Simulation summary

Q: What does AM05 give for stishovite (SiO<sub>2</sub>) (P4<sub>2</sub>/mnm)?
A: The E<sub>form</sub> is -2.7 eV atom⁻¹.
Measurements on it find a formation enthalpy of -874.4 kJ/mol, or -3.0207 eV/atom (stishovite, 298 K).